Calculated properties

| Crystal | Space group | Case | Method | Remark | Result |
|---|---|---|---|---|---|
| MgCd2SSe2 | P-3m1 | on the lattice of MgPb2SSe2 | PET-OMat-S (machine-learned potential) | - | min. optical phonon freq. at Γ (imag. as negative) -108.1 cm⁻¹ |
| hcp Cu | P6<sub>3</sub>/mmc | - | PBE+D3(BJ) | - | density of states within about 0.2 eV of the Fermi energy 0.327 states/eV per atom; average band velocity magnitude at E<sub>F</sub> 9.584 10⁵ m/s |
| PbSi5N8 | R-3m | +4.5% biaxial strain in the (0001) plane | DFT (PBE) | - | E(ε) − E(0) 64.70 meV per atom; mean in-plane stress (negative in compression) 22.09 GPa |
| Sn<sub>3</sub>S<sub>2</sub>Te | P-3m1 | - | DFT (PBE) | - | enthalpy of formation -0.36 eV atom⁻¹ |
| AlTaO<sub>4</sub> | P-6m2 | - | PBE+D3(BJ) | doubtful | density of states within about 0.4 eV of the Fermi energy 0.681 states/eV per atom |
| TaNiAl2 | I-4m2 | -4.5% uniaxial strain along [001], other dimensions held | DFT (PBE) | - | average nearest-neighbour interatomic distance 2.692 Å; distance from tantalum to the closest atom in its first coordination shell 2.692 Å; distance from Ta to its farthest first-shell neighbor 2.725 Å |
| Zn<sub>4</sub>S<sub>2</sub>SeTe | R3m | - | DFT (PBEsol) | - | m<sub>e</sub>* 0.11 m_0 |
| InGaS<sub>2</sub> | - | nanosheet, in the unit cell of InGaSe<sub>2</sub> | PBE+D3(BJ) | doubtful | ionization potential (IP) 6.20 eV |
| CaBr<sub>2</sub> | Pnnm | in the unit cell of CaCl<sub>2</sub> | DFT (PBEsol) | - | G<sub>VRH</sub> 8.54 GPa; Young's modulus E in the Hill approximation 24.16 GPa; ν<sub>VRH</sub> 0.414; longitudinal wave velocity of the polycrystalline aggregate 3.816 km/s; polycrystalline transverse sound velocity 1.462 km/s |
| KNi<sub>2</sub>PBr | I4mm | - | DFT (PBE) | - | density of states within about 0.2 eV of the Fermi energy 0.711 states/eV per atom |
| Mn3AsC | Pm-3m | - | DFT (PBE) | not the ground state | net spin moment 0.59 μ_B/atom |
| IrCo<sub>3</sub> | Cmmm | (001) in-plane biaxial strain of +1.5% | SevenNet-l3i5 (machine-learned potential) | - | E(ε) − E(0) 7.722 meV per atom; mean in-plane stress (negative in compression) 6.867 GPa |
| NbTi<sub>3</sub>Si<sub>2</sub>Ge<sub>2</sub> | Pmmm | - | BLYP | - | enthalpy of formation -0.25 eV atom⁻¹ |
| Cr<sub>3</sub>GaO | Pm-3m | P = 5 GPa | SevenNet-l3i5 (machine-learned potential) | without LO-TO splitting | highest optical phonon frequency at Γ 523 cm⁻¹ |
| Pd | Fm-3m | - | DFT (PBE) | - | density of states within about 0.2 eV of the Fermi energy 2.103 states/eV per atom; average band velocity magnitude at E<sub>F</sub> 2.926 10⁵ m/s |
| L12 LaSn<sub>3</sub> | - | [001] axis strained uniaxially by +2.25% | DFT (PBE) | - | min. optical phonon freq. at Γ (imag. as negative) 48.35 cm⁻¹ |